Computed values

We ran PBE0-D3(BJ) on gaseous Sc(iBu)3 and found that its dipole moment is 1.40 D, its HOMO energy is -5.83 eV, its theoretical HOMO-LUMO gap is 5.23 eV, its zero-point energy is 940.9 kJ/mol, its standard entropy at 298 K is 597 J/(mol K) and its harmonic wavenumber of the strongest infrared band is 2548 cm-1.
We ran HSE06 on r2SCAN geometries on a Zn atom (bonded to 4 O at 1.94 to 1.99 Å) in non-crystalline In–Ga–Zn oxide with [In]:[Ga]:[Zn] = 3:1:2 (pristine structure from quench run 4) (remark: such values missed their lab check; a learned potential made the glass) and found that its quadrupole coupling C_Q of ⁶⁷Zn is 11.7 MHz.
We ran harmonic transition-state theory on r2SCAN+rVV10//rev-vdW-DF2 on CH3N* dissociation to CH2N* + H* on the Al3Sc(111) surface exposing both Al and Sc (remark: the same calculation in rev-vdW-DF2 missed its lab check on barriers) and found that its log10 of the forward rate constant in s⁻¹ (200 °C) is 3.7, its log10 of the forward rate constant in s⁻¹ (300 °C) is 5.3, its log10 of the forward rate constant in s⁻¹ (400 °C) is 6.4 and its log10 of the backward rate constant in s⁻¹ (300 °C, per site at unit coverages) is 10.3.
We ran optB88-vdW//rev-vdW-DF2 on AlBr2Cl(ads) → AlBr2(ads) + Cl(ads) on Al-terminated γ-TiAl(110) (remark: this method puts whole depositions too far uphill) and found that its reaction energy (each species adsorbed separately) is 0.12 eV.
When HI(ads) on NiSi2(111) with Si termination is calculated with detailed balance with unit sticking on optB88-vdW//rev-vdW-DF2 (remark: the same calculation in rev-vdW-DF2 missed its lab check on binding energies; some starts fell apart, so it may be short-lived), the log10 of the desorption rate constant in s⁻¹ (200 °C) is 11.5, the log10 of the desorption rate constant in s⁻¹ (300 °C) is 12.0 and the log10 of the desorption rate constant in s⁻¹ (400 °C) is 12.3.
When gaseous GeCl3(NCO)⁺ (doublet, cation of: trichloro(isocyanato)germane) is calculated with ωB97X-D3(BJ), the highest Hirshfeld spin population on one Cl atom is 0.07 and the Hirshfeld spin population on the isocyanato ligand is 0.91.
We ran r2SCAN ΔSCF on r2SCAN+rVV10 geometries on a C atom (in C2H3O2; bonded to 3 H and C) of reacted acetic acid (split into C2H3O2 (on Zn) and H (on O)) on hydroxylated wurtzite ZnO(0001), with 5.6 bridging OH per nm² (coverage 0.92 per nm²) (remark: the slab has an unscreened polarization field; the slab's own field lowers the top's lines by roughly 0.2 eV against the substrate's; other products may be lower) and found that its core-level C 1s binding energy (from the vacuum level of the adsorbate-free surface, calibrated to one measured line) is 289.03 eV.
When the aqueous cleavage of the Hf-O bond of Hf(OH)3-OAl(OH)2(H2O) (a cluster model of doped or mixed HfO2) by HF2⁻ (explicit solvation by 3 further H2O, 1 mol dm⁻³ etchant, mechanism in which the metal first coordinates the new ligand) is calculated with LC-ωPBE-D3(BJ)/SMD//B3LYP-D4 (remark: this method missed its lab check; the change with temperature is unreliable; the metal has fewer neighbors than in many solids, so may react far more easily than its film; the metal may hold too few waters; ωB97M-V's barriers on metals are below measured ones; forms with a further bridge, which can be much lower, were left out), the log10 of the Eyring rate per bond in s⁻¹ (80 °C, 1 mol/L of etchant) is 4.1.
When AlN (wurtzite), La content 16.7% of cation sites ((0001) film, 0% epitaxial strain, one Al40La8N48 SQS supercell) is calculated with DFT-PBEsol (remark: not checked against measurements), the static permittivity perpendicular to c (at fixed strain) is 11.90 and the static permittivity along c (at fixed strain) is 14.01.
We ran hybrid DFT (HSE06) on the P_i defect in YAG (YAG) (remark: a lower state may be missing; this method missed its lab check) and found that its highest stable charge is 5 e.
When an O atom (neighbours Zn at 1.94 Å (which has 5 O), Zn at 1.99 Å (4 O), Zn at 2.00 Å (4 O), Zn at 2.01 Å (4 O)) in a-InZnO (In:Zn = 1:3) (pristine, quenched model 3, 1 eV broadening, energies calibrated against the measured ZnO peak) is calculated with LAK with a full core hole on r2SCAN geometries (remark: not checked against measurements; a learned potential made the glass), the peak cross-section of the O K-edge absorption (1st of 3 peaks) is 1.18 Mb, the peak cross-section of the O K-edge absorption (2nd of 3 peaks) is 1.15 Mb and the peak cross-section of the O K-edge absorption (3rd of 3 peaks) is 0.42 Mb.
When solid Si2H6O (SMILES [SiH3]O[SiH3]) (molecular solid, space group P212121, 4 formula units in the primitive cell) is calculated with rev-vdW-DF2, the mean Si-O bond length is 1.660 Å, the shortest intermolecular Si-O contact is 2.96 Å, the shortest intermolecular Si-Si contact is 3.83 Å and the shortest intermolecular Si-H contact is 3.00 Å.
When a Cl atom (in Cl2H2NZr; bonded to Zr; one of 2 alike) of the adsorbed product of the step O-ZrCl3* + NH3 → O-ZrCl2(NH2)* + HCl (earlier: ZrCl4 binds at O-H and loses Cl as HCl) on α-cristobalite SiO2(101) with 4.9 single silanols per nm² (coverage 0.61 per nm²) is calculated with r2SCAN ΔSCF on r2SCAN+rVV10 geometries (remark: its lab check passed, but had no case like this; the product may have lower forms), the core-level Cl 2p3/2 binding energy (from the vacuum level of the adsorbate-free surface, calibrated to one measured line) is 204.68 eV.
When an ordered monolayer of the carboxylic acid C19H38O2 (R-COOH → RCOO* + H*, R = octadecyl, H* on a surface anion) on ZrO2(-111) (monoclinic, clean surface) is calculated with BEEF-vdW on rev-vdW-DF2 geometries (remark: this kind of calculation missed its lab check), the packing density with the lowest energy per molecule (out of 2.25 and 4.51) is 2.25 molecules/nm².
When the P_Si defect in β-silicon nitride [P63/m, #176] (net spin moment: 1 μB for charge 0, 0 μB for charge -1, metastable defect configuration for charge 0) is calculated with HISS + one-dimensional multiphonon theory with HSE06 coupling (remark: one charge is never the lowest (negative U); it has rearranged away from the named sites; one vibration describes it poorly; near or past the s-wave limit, so it only shows fast capture; such values missed their lab check badly, and real capture can be far faster), the direct multiphonon capture cross-section at 300 K (electron capture at charge 0) is 2.9e-12 cm².
We ran HSE06-D3(BJ)//r2SCAN+rVV10 on the reaction Hf(OCH3)3* + F* → Hf vacancy + HfF(OCH3)3(g) at a top Hf atom (originally bonded to already come out onto the surface, 6.3 Å from its site, and has 6 F) on F-covered monoclinic HfO2(-111), 18.3 F atoms/nm² (rebuilt surface, 1.31 nm² simulation cell) (remark: not checked against measurements; includes a rearrangement of the surface; the surface has many rebuilt forms, and lower ones may exist; the surface is metastable, as it has a lower form) and found that its desorption energy of the etch product is 3.45 eV.
When a C atom (in C5CrO5; bonded to O and Cr, and to 2 Ru of the surface) of reacted Cr(CO)6 (split into C5CrO5 (on Al and Ru) and CO (on Al and Ru)) on bare, unpassivated (110) RuAl (coverage 1.00 × 10¹⁴ cm⁻²) is calculated with r2SCAN+rVV10 (remark: other products may be lower), the bond length C-O is 1.24 Å, the bond length C-Cr is 1.95 Å, the shortest bond length C-Ru (to the surface) is 2.10 Å, the longest bond length C-Ru (to the surface) is 2.35 Å and the height above the adsorbate-free surface's top heavy atom is 1.7 Å.
When an O atom (bonded to 1 In, 1 Ga and 1 Zn; 3.49 Å from the defect) at an O vacancy (charge +2; the missing O was bonded to 1 In, 1 Ga and 1 Zn; nearest metals Zn at 1.9 Å, In at 2.2 Å, Ga at 2.5 Å, Ga at 3.2 Å and Ga at 3.3 Å) in underdense amorphous InGaZnO4 of density 4.75 g/cm³ is calculated with DFT (r2SCAN) (remark: such values missed their lab check; a learned potential made the glass), the quadrupole coupling C_Q of ¹⁷O is 4.54 MHz and the field-gradient asymmetry η is 0.35.
When the reaction HfCp2Me2 → Hf(C5H5)2Me* + Me* (HfCp2Me2 = bis(cyclopentadienyl)dimethylhafnium) on a-TiO2 with a surface OH coverage of 4.1 per nm² (cell footprint 1.46 nm², gas pressure set to 10 Pa) is calculated with transition-state theory on optB88-vdW//r2SCAN+rVV10 (remark: r2SCAN+rVV10 missed its lab check on sticking probabilities; a lower path may exist; one patch of a glass that a learned potential made; the product can fall back, so it assumes a further step that takes 1 s; with estimated vibrations), the log10 of the net rate per site in s⁻¹, ignoring competing reactions (150 °C) is 2.1, the log10 of the net rate per site in s⁻¹, ignoring competing reactions (250 °C) is -1.0, the log10 of the net rate per site in s⁻¹, ignoring competing reactions (350 °C) is -3.5 and the log10 of the net rate per site in s⁻¹, ignoring competing reactions (450 °C) is -5.2.
When a metal with a share of the trapped electrons at interstitial H (charge -1; with two electrons trapped on metals) in amorphous Ga-Zn oxide (Ga:Zn = 5:1) is calculated with HSE06 on r2SCAN geometries (remark: such values missed their lab check; a learned potential made the glass; some sites may ionize in a larger cell; some sites include a lasting rearrangement of the glass; most sites are probably less stable than at charge +1), the size of the quadrupole coupling C_Q of ⁷¹Ga (mean over 12 sites where that is Ga) is 30.0 MHz, the size of the quadrupole coupling C_Q of ⁷¹Ga (lowest of 12 sites where that is Ga) is 19.2 MHz, the size of the quadrupole coupling C_Q of ⁷¹Ga (highest of 12 sites where that is Ga) is 38.8 MHz and the scatter (1σ) of the size of the quadrupole coupling C_Q of ⁷¹Ga (over 12 sites where that is Ga) is 5.6 MHz.
We ran ωB97M-V/SMD//B3LYP-D4 on the aqueous cleavage of the Si-H bond of Si(SiH3)(NH2)(OH)-H (a cluster model of silicon with nitrogen) by HF2⁻ (associative attack at 1 molar etchant, with 3 more water molecules included explicitly) (remark: this method missed its lab check) and found that its Gibbs energy of the product complex relative to the separated reactants (25 °C) is -102.4 kJ/mol.
We ran RPBE on rescaled r2SCAN geometries on a suspended (100)-oriented film, 1.77 nm in thickness, of CoSi2 (cobalt disilicide) [Fm-3m, #225] (conduction along [011] at 300 K, 13 layers of atoms, each face ending in silicon) (remark: not checked against measurements) and found that its ballistic conductance per width is 19.3 G₀/nm, its ballistic conductance per cross-sectional area is 0.834 ×10¹⁵ S/m², its ratio to the bulk's ballistic conductance per area is 1.06 and its ratio to the bulk's conductivity (at the same constant relaxation time) is 0.919.
We ran LAK + Boltzmann transport on Pnma Rh2Si(010) roughened by a half-monolayer strip of its own atoms between two straight steps (steps about 14.7 Å apart, 161 Å² surface cell) (remark: the same calculation in r2SCAN missed its lab check on pure metals) and found that its diffuseness 1 - p of electron scattering (share of drift momentum lost, 0 if specular) is 0.699, its added resistivity times thickness per surface of a thick film (averaged over current directions) is 16.76 μΩ cm nm, its added resistivity times thickness per surface of a thick film (current along [100], parallel to the steps) is 21.94 μΩ cm nm and its added resistivity times thickness per surface of a thick film (current along [001], across the steps) is 11.61 μΩ cm nm.
We ran TASK on r2SCAN geometries on In2O3 (Ia-3) with Ti on 3.12% of the In sites (9.5×10²⁰ cm⁻³) (periodic array of neutral dopants, site beside 6 O, at the undoped r2SCAN lattice, site symmetry 2, no spin-orbit coupling) (remark: the same calculation in HSE06 missed its lab check; another form is close in energy, and other methods may prefer it) and found that its rise of the absorption edge (undoped host with as many electrons in rigid bands) is 1.128 eV, its optical effective mass (undoped host with as many electrons in rigid bands) is 0.397 m_e and its unscreened plasma energy (undoped host with as many electrons in rigid bands) is 1.82 eV.
We ran r2SCAN with HSE06 band edges on the Zn_i defect in B4C (boron carbide) [Cm, #8] (growth conditions chosen to minimise the dopant's formation energy, Zn chemical potential 0 eV referenced to the element) (remark: a lower state may be missing; an unsure finite-size correction; not checked against measurements) and found that its formation energy with Fermi level at valence band top (charge -3) is 16.80 eV.
When the reaction HCl(g) → HCl(surface, split or whole) on rearranged form of bare monoclinic HfO2(001), after adsorbing 5.7 HCl per nm² (1.05 nm² cell) is calculated with r2SCAN+rVV10 (remark: not checked against measurements; a rebuilt layer, which a real surface needn't reach), the mean reaction energy (from zero up to this coverage) is -1.80 eV and the mean reaction energy (from 2.8 per nm² up to this coverage) is -1.40 eV.
When the reaction O-H* + MoOCl4 → O-MoCl4(OH)* on H/O/TiN(111) with a full O layer on the next-layer N sites and an H:O ratio of 1:3, H sitting on O (A = 0.93 nm² per cell) is calculated with r2SCAN+rVV10 (remark: this method missed its lab check on barriers; includes a rearrangement of the surface), the activation barrier (from the adsorbed state) is 0.32 eV.
We ran transition-state theory on r2SCAN+rVV10 on the reaction Mo(NMe2)4 → Mo(NMe2)3* + NMe2* (Mo(NMe2)4 = tetrakis(dimethylamido)molybdenum) at a full inhibitor layer of bis(dimethylamino)dimethylsilane (bound by SiMe2(NMe2)2 → SiC6H17N2* + ½ H2; 2.0 per nm²) on bare Mo(110) (1.54 nm² cell, gas at 10 Pa) (remark: not checked against measurements; an unconfirmed saddle; its electronic state is in doubt; the inhibitors move aside, over an unknown barrier; with estimated vibrations) and found that its log10 of the prefactor of the reaction from the adsorbed state in s⁻¹ (250 °C) is 9.4 and its log10 of the rate constant of the reaction from the adsorbed state in s⁻¹ (250 °C) is -9.0.
We ran transition-state theory on RPBE//r2SCAN+rVV10 on the etch step (*Ge)3GeCl + NH3(g) → (*Ge)3Ge(NH2) + HCl(g) (NH3 replacing Cl) on (111)-oriented germanium in which every top surface atom carries one Cl atom (simulation cell of 1.25 nm²) (remark: r2SCAN+rVV10 missed its lab check on barriers; other bonds change too) and found that its log10 of the rate of crossing the barrier in s⁻¹ (from the gas at 1 Torr, per free site, 25 °C) is -15.8, its log10 of the rate of crossing the barrier in s⁻¹ (from the gas at 1 Torr, per free site, 250 °C) is -8.3 and its log10 of the rate of crossing the barrier in s⁻¹ (from the gas at 1 Torr, per free site, 600 °C) is -4.2.
We ran rev-vdW-DF2 on CHNC(CH3)NC(ads) on Rh(111) and found that its shortest bond from adsorbate C to surface Rh is 1.99 Å, its shortest bond from adsorbate N to surface Rh is 1.99 Å, its longest C-N bond length within the adsorbate is 1.36 Å and its C-C bond length within the adsorbate is 1.49 Å.
When Pca2_1 ZrO2:Ce (12.5% of cation sites) with the dopants placed in successive adjacent cation planes perpendicular to the polar phase's c axis (stress-free Zr28Ce4O64 supercell, uniform ferroelectric switching through the tetragonal phase) is calculated with HSE06 on r2SCAN+rVV10 geometries (remark: not checked against measurements), the switching barrier is 17.8 meV per formula unit.
We ran hybrid DFT (HSE06) on an O_i-O_i pair in monoclinic gallium oxide (charge -1, spin 1/2, about Ci symmetry, nucleus: Ga with 6 O at 1.92 to 2.08 Å, 4.4 Å from the atom with the most spin, mean of 2 alike) (remark: this charge is never the stable one) and found that its quadrupole coupling eQVzz/h of ⁶⁹Ga is 10.8 MHz, its field-gradient asymmetry η is 0.66, its net spin on the atom (in its Voronoi cell) is 0.001 electrons, its net p spin on the atom (in its PAW sphere) is 0.001 electrons and its net d spin on the atom (in its PAW sphere) is 0.001 electrons.